With r2SCAN+rVV10, we obtain for Mg-doped antipolar orthorhombic Pbca Hf0.5Zr0.5O2 with 3.12% Mg on the cation sites and 1.56% charge-compensating O vacancies on the O sites (clamped to the polar phase's (111) plane at -1% biaxial strain, in its own lowest orientation, one quasi-random Zr16Hf15MgO63 cell) (remark: not checked against measurements) an energy relative to the polar orthorhombic Pca2_1 film of -16.5 meV per formula unit.